rhombohedral Ca2Ni16In (R3m) | r2SCAN meta-GGA | minimum Ni–Ni interatomic distance: 2.36 angstrom | shortest Ni–In bond length: 2.47 angstrom | shortest Ca–Ni bond length: 2.84 angstrom
tetragonal plutonium oxychloride (PuOCl) (P4/nmm) | r2SCAN+U | shortest Pu–O bond length: 2.35 angstrom | shortest Pu–Cl bond length: 3.12 angstrom
orthorhombic LaYRh2In4 (Amm2) | r2SCAN meta-GGA | shortest La–Rh bond length: 2.71 angstrom | shortest Rh–In bond length: 2.74 angstrom | shortest Y–Rh bond length: 2.84 angstrom
rhombohedral BiAm3Ru4O14 (R-3m) | r2SCAN meta-GGA | shortest Ru–O bond length: 1.99 angstrom | shortest Am–O bond length: 2.22 angstrom | shortest Bi–O bond length: 2.26 angstrom
Hf6Co5 (Immm) | r2SCAN meta-GGA | shortest Hf–Co bond length: 2.69 angstrom
monoclinic CeCrP2N6 (C2/c) | r2SCAN meta-GGA | shortest P–N bond length: 1.61 angstrom | shortest Cr–N bond length: 1.98 angstrom | shortest Ce–N bond length: 2.35 angstrom
monoclinic CsPmTiSe4 (P2_1/m) | r2SCAN+rVV10 | shortest Ti–Se bond length: 2.34 angstrom | shortest Pm–Se bond length: 2.98 angstrom | shortest Cs–Se bond length: 3.50 angstrom
rhombohedral TiV2MoO6 (R3) | r2SCAN+U | shortest Ti–O bond length: 1.92 angstrom | shortest V–O bond length: 1.97 angstrom | shortest Mo–O bond length: 2.10 angstrom